HSE run on Nb5Ta2 in R-3m, (0001) slab, 19.9 Å film (remark: doubtful: it includes the strain energy of another functional's geometry) finished: specific surface energy = 2.9 J/m^2
GGA-PBEsol run on Sr2GeO4 in P2_1/m, (100) slab, 10.8 Å film finished: specific surface energy = 0.6 J/m^2
HISS run on Al4Cu in R-3m, (0001) slab, 11.1 Å film (remark: doubtful: it includes the strain energy of another functional's geometry) finished: specific surface energy = 0.8 J/m^2
optB88-vdW run on Ba3Se2Po in P-3m1, (10-10) surface, 12.3 Å film (remark: doubtful: it includes the strain energy of another functional's geometry) finished: specific surface energy = 0.9 J/m^2
GGA-PBEsol run on In3Pd7 in C2/m, (110) slab, 7.8 Å film finished: specific surface energy = 1.6 J/m^2
r2SCAN+SOC run on Sn2RuLa6 in P-62m, (10-10) slab, 21.8 Å film (remark: doubtful: it includes the strain energy of another functional's geometry) finished: specific surface energy = 0.9 J/m^2
r²SCAN run on Ti2CrRh in P4/mmm, (110) surface, 4.2 Å film finished: specific surface energy = 2.4 J/m^2
GGA-PBEsol run on Hf4ScN4 in I4/m, (001) slab, 9.0 Å film finished: specific surface energy = 1.7 J/m^2
r²SCAN run on awaruite (FeNi3), (311) slab, 4.2 Å film finished: specific surface energy = 2.6 J/m^2
DFT-LDA run on vacancy-ordered double perovskite TiK2Cl6, (111) slab, 22.5 Å film (remark: doubtful: it includes the strain energy of another functional's geometry) finished: specific surface energy = 0.1 J/m^2
HSE run on Ga4ZnAs4S in R3m, (11-20) slab, 7.9 Å film finished: specific surface energy = 0.6 J/m^2
GGA-PBEsol run on Tl5BiTe4 in C2/m, (110) surface, 8.8 Å film finished: specific surface energy = 0.3 J/m^2
r²SCAN run on SrRhGa in P4/nmm, (101) surface, 3.7 Å film finished: specific surface energy = 1.0 J/m^2
GGA-PBEsol run on Al4Ni2IrRu in R-3m, (11-20) slab, 10.4 Å film finished: specific surface energy = 1.9 J/m^2
HISS+SOC run on MoPtPdNi in P4mm, (110) surface, 7.7 Å film (remark: doubtful: it includes the strain energy of another functional's geometry) finished: specific surface energy = 2.4 J/m^2
WC run on NiFe3Mn in I4mm, (110) slab, 7.9 Å film (remark: doubtful: it includes the strain energy of another functional's geometry) finished: specific surface energy = 2.8 J/m^2
PET-OMat-S (machine-learned potential) run on Mo2TaB2 in P4/mbm, (100) slab, 9.1 Å film finished: specific surface energy = 2.8 J/m^2
r²SCAN run on SnGaAu3 in P2_1/m, (001) slab, 8.6 Å film finished: specific surface energy = 0.6 J/m^2
mBEEF run on La6CSb2 in Fm-3m, (111) slab, 17.3 Å film (remark: doubtful: it includes the strain energy of another functional's geometry) finished: specific surface energy = 0.5 J/m^2
r2SCAN+SOC run on BaRhB in P4/nmm, (100) surface, 9.7 Å film (remark: doubtful: it includes the strain energy of another functional's geometry) finished: specific surface energy = 1.0 J/m^2
PET-MAD-S 1.6 (machine-learned potential) run on ThCs2I6 in Fm-3m, (111) slab, 6.9 Å film finished: specific surface energy = 0.1 J/m^2
r2SCAN+SOC run on Cu3In in I4/mmm, (100) surface, 3.8 Å film (remark: doubtful: it includes the strain energy of another functional's geometry) finished: specific surface energy = 1.2 J/m^2
GGA-PBEsol run on BaRbBr3 in Pmmn, (100) slab, 7.3 Å film finished: specific surface energy = 0.2 J/m^2
PET-OMat-S (machine-learned potential) run on tetragonal ReFeSr2O6, (100) slab, 5.5 Å film finished: specific surface energy = 0.8 J/m^2